Calculated properties

Ca2LaN2 (R-3m), (11-20) surface, 7.4 Å film | r2SCAN (remark: doubtful) | work function φ 2.05 eV
Li2HfCl6 (R-3) | HISS (remark: doubtful) | effective mass of electrons 2.60 m₀